First-principles data

1. rubidium trimolybdate (Rb2Mo3O10) (space group C2/c, #15): derived from HSE06, and from the study of self-trapping (r2SCAN, with the carrier's self-interaction removed), with any spin-orbit correction calculated bandgap with any SOC correction, minus the depth of the electron polaron level 3.26 eV
2. Bi2TiO5 (space group Cmc21, #36): derived from HSE06, and from the study of self-trapping (r2SCAN, with the carrier's self-interaction removed), with any spin-orbit correction calculated bandgap with any SOC correction, minus the depth of the electron polaron level 2.73 eV
3. GeSi7O16 (space group Immm, #71): derived from HSE06, and from the study of self-trapping (r2SCAN, with the carrier's self-interaction removed), with any spin-orbit correction calculated bandgap with any SOC correction, minus the depth of the electron polaron level 4.08 eV
4. magnesium zirconate (MgZrO3) (space group R3c, #161): derived from HSE06, and from the study of self-trapping (r2SCAN, with the carrier's self-interaction removed), with any spin-orbit correction calculated bandgap with any SOC correction, minus the depth of the electron polaron level 5.17 eV